When C₁₆H₁₆CaO₅S (Cmc2₁) is calculated with r2SCAN+rVV10, the mean Bader effective charge QB of Ca is 1.67 e, the mean Bader effective charge QB of H is 0.08 e, the mean Bader effective charge QB of C is 0.15 e, the mean Bader effective charge QB of O is -1.32 e and the mean Bader effective charge QB of S is 1.26 e.

We ran r2SCAN+U+rVV10 on H₂I₂Mn (C2/m) and found that its mean Bader effective charge QB of Mn is 1.22 e, its mean Bader effective charge QB of H is -0.01 e and its mean Bader effective charge QB of I is -0.60 e.

When CmCoH6 (R-3m) is calculated with DFT (r2SCAN), the ⟨q_Bader⟩(Cm) is 1.95 e, the mean Bader effective charge QB of Co is 0.33 e and the mean Bader effective charge QB of H is -0.38 e.

We ran DFT (r2SCAN) on C₄Hf₃Ta (R3̄m) and found that its mean Bader effective charge QB of Hf is 2.06 e, its mean Bader effective charge QB of Ta is 2.05 e and its mean Bader effective charge QB of C is -2.05 e.

We ran DFT (r2SCAN) on CeO₄Rb₄ (P1̄) and found that its mean Bader effective charge QB of Rb is 0.82 e, its mean Bader effective charge QB of Ce is 2.14 e and its mean Bader effective charge QB of O is -1.35 e.

We ran DFT (r2SCAN) on PdY (Cmcm) and found that its mean Bader effective charge QB of Y is 1.65 e and its mean Bader effective charge QB of Pd is -1.65 e.

We ran DFT (r2SCAN) on Heusler CuRh₂Sn and found that its mean Bader effective charge QB of Rh is -0.52 e, its mean Bader effective charge QB of Cu is 0.22 e and its mean Bader effective charge QB of Sn is 0.83 e.

When Cl₃OP (Pnma) is calculated with r2SCAN+rVV10, the mean Bader effective charge QB of P is 3.20 e, the mean Bader effective charge QB of O is -1.45 e and the mean Bader effective charge QB of Cl is -0.59 e.